* Co2FeGa intermetallic (P4/mmm): r2SCAN meta-GGA magnetization M 0.00 μB/atom [experiment: Co2FeGa (Fm-3m): saturation moment per atom 1.29 μB]
* Ag1 Gd1 S1 Se2 Sr1 (Cmcm): r2SCAN+rVV10 effective electron mass in the a direction 0.59 m_0, conduction-band effective mass along b 0.85 m_0, effective mass of electrons along the crystallographic c axis 1.3 m_0
* Ti2Pd2Au (Cmcm): r2SCAN meta-GGA plasma frequency ωp 2.92 eV, vF,rms 2.75 ×10⁵ m/s, product of electrical resistivity ρ and carrier mean free path λ 17.8 ×10⁻¹⁶ Ω m², minimum plasma energy ħω_p 2.73 eV, maximum Drude plasma frequency 3.10 eV, product of resistivity and electron mean free path along the most favourable axis 16.6 ×10⁻¹⁶ Ω m²
* TaRuPt2 intermetallic (I4/mmm): r2SCAN meta-GGA DOS at EF with SOC 0.48 per eV per atom, cohesive energy per atom with spin-orbit coupling (SOC) 6.55 eV/atom
* KMnO2 (P21/m): r2SCAN+U Pugh ratio (K/G) 2.35, longitudinal speed of sound 5.40 km/s, sound velocity vT (shear mode) 2.82 km/s, average sound speed v_avg 3.15 km/s, Debye temp. 382 K, theoretical minimum κL 1.0 W m⁻¹ K⁻¹
* Sr2Cu4Zn3Ga (P-4m2): r2SCAN meta-GGA plasma frequency ωp 4.88 eV, vF,rms 6.34 ×10⁵ m/s, product of electrical resistivity ρ and carrier mean free path λ 14.2 ×10⁻¹⁶ Ω m², minimum plasma energy ħω_p 3.92 eV, maximum Drude plasma frequency 5.30 eV, product of resistivity and electron mean free path along the most favourable axis 11.8 ×10⁻¹⁶ Ω m²
* Cl2 I1 Nb1 O1 (C2): HSE06 hybrid DFT calculated band-gap energy 2.12 eV
* Ti6GaC (R-3): r2SCAN meta-GGA number of 2p electrons per carbon atom in filled states 3.4, centre of gravity of the occupied C 2p states with respect to the Fermi energy -3.76 eV
* CsGa3 (I-4m2): HSE06 hybrid DFT calculated band-gap energy 0.47 eV
* Pd2AuIn4 intermetallic (R-3m): r2SCAN meta-GGA calculated fundamental gap including spin–orbit effects 0.00 eV
* Ca7 Mn5 O22 Sr1 Ti3 (P1): r2SCAN+U magnetization M 0.08 μB/atom
* La3Ag4In4 intermetallic (Immm): r2SCAN meta-GGA number of 5d electrons per lanthanum atom in filled states 2.2, centre of gravity of the occupied La 5d states with respect to the Fermi energy -1.89 eV, number of 4f electrons per lanthanum atom in filled states 0.1, centre of gravity of the occupied La 4f states with respect to the Fermi energy -1.49 eV, number of 4d electrons per silver atom in filled states 9.7, centre of gravity of the occupied Ag 4d states with respect to the Fermi energy -5.21 eV
* lanthanum molybdenum nitride La2MoN4 (P21/c): r2SCAN shifted to the HSE06 gap direct absorption edge (α = 1 μm⁻¹) 2.87 eV, calculated E_onset − Eg 0.09 eV, direct absorption edge (α = 10 μm⁻¹) 3.37 eV, direct absorption coefficient at 589 nm 0.00 per μm, ideal solar cell efficiency for a 0.5 μm thick absorber with direct absorption only 6.1 %
* Al1 At4 Au1 (I-4): HSE06 hybrid DFT calculated band-gap energy 2.28 eV
* yttrium palladium oxide Y3PdO6 (R-3): r2SCAN meta-GGA band gap pressure coefficient -20.8 meV/GPa, calculated dE_g/d ln V 3.07 eV, calculated change in the smallest direct energy gap per unit volumetric strain 3.07 eV, logarithmic derivative of the magnetic moment with respect to volume 0.12, bulk modulus B 148 GPa
* terbium manganese silicide TbMnSi (P4/nmm): r2SCAN meta-GGA ε2^inter(3 eV) 11, ε2^inter(5 eV) 9.0
* LiIr5Be6 (Immm): r2SCAN meta-GGA Bader volume averaged over Li sites 2.8 Å^3, Bader volume averaged over Ir sites 22.6 Å^3, Bader volume averaged over Be sites 2.0 Å^3
* TiRhPdZn (F-43m): r2SCAN meta-GGA reflectivity (450 nm) 49 %, reflectivity (550 nm) 46 %, reflectivity (633 nm) 50 %, reflectivity (650 nm) 51 %
* lithium silver hafnium selenide LiAgHfSe3 (P21/m): r2SCAN meta-GGA atomic volume 22.9 Å^3/atom
* Ba2LaFeO5 (P21/c): HSE06 hybrid DFT calculated smallest direct band-gap energy Eg,dir 4.43 eV
* C7H9CoNO7 (P-1): r2SCAN+U+rVV10 ⟨q_Bader⟩(N) -1.35 e, ⟨q_Bader⟩(H) 0.46 e, ⟨q_Bader⟩(Co) 1.47 e, ⟨q_Bader⟩(C) 0.66 e, ⟨q_Bader⟩(O) -1.27 e
* rubidium antimonide RbSb2 (C2/m): r2SCAN+rVV10 Pugh ratio (K/G) 1.98, longitudinal speed of sound 2.61 km/s, sound velocity vT (shear mode) 1.43 km/s, average sound speed v_avg 1.60 km/s, Debye temp. 139 K, theoretical minimum κL 0.26 W m⁻¹ K⁻¹
* Cu13Ge3WS16 (P-43n): r2SCAN meta-GGA electric field gradient Vzz at Ge 0.23 ×10²¹ V/m², ηQ(Ge) 0.00, Ge quadrupolar coupling magnitude 1.11 MHz, frequency of the uppermost Ge NQR line 0.185 MHz, electric field gradient Vzz at W 0.00 ×10²¹ V/m²
* Pb5 S1 Te4 (R-3m): r2SCAN+rVV10 conduction-band effective mass 0.19 m_0